Simulation summary

Crystal, Symmetry, Theory, Wavelength of the reflectance dip [nm], Reflectivity at the dip [%]
Zr2Te3, C2/m, r2SCAN+rVV10, 480, 27
Mg2PdSn, P4/mmm, r²SCAN, 420, 53
Y8Si3PTe3, R-3m, r2SCAN+rVV10, 520, 30
Ba6Sn2OS, Fm-3m, r2SCAN+rVV10, 440, 31
CaLaPd5Si2, P4/mmm, r²SCAN, 560, 52
LaPd2Ag3, P6/mmm, r²SCAN, 420, 46
HoSb, Fm-3m, r2SCAN+rVV10, 450, 38
Mg4Rh2AlSi, P-6m2, r²SCAN, 620, 51
Sc5Sn3S, P63/mcm, r²SCAN, 400, 38
Zr2NbMoC4, R3m, r²SCAN, 460, 38
SrPtAl, Pbcm, r²SCAN, 690, 46
Sr3Au2In, P4/mmm, r²SCAN, 440, 35